Crystal  Space group  System  Theory  Enthalpy of formation [eV atom⁻¹]
V2CoIrNi2Si6  Pc  2 + 2 superlattice  MACE-MPA-0 (machine-learned potential)  -0.40
ordered BaCuAs0.5Sb0.5  #51  -  PET-OMat-S (machine-learned potential)  -0.70
lanthanum yttrium gold oxide LaYAu2O4  #187  2:2 superlattice  r2SCAN  -2.43
Zr-Ta-Fe-Co compound Zr2Ta2FeCo  #90  1:1 superlattice  MACE-MPA-0 (machine-learned potential)  -0.15